Simulation summary

* reactant complex of the gas-phase abstraction Nb((CH3)3CN)(N(CH3)2)3 + H → Nb((CH3)3CN)(CH3NCH2)(N(CH3)2)2 + H2, in the doublet electronic state: r2SCAN-D4//ωB97X-D3(BJ) (remark: not checked against measurements) enthalpy at 298 K relative to the separated reactants -56.0 kJ/mol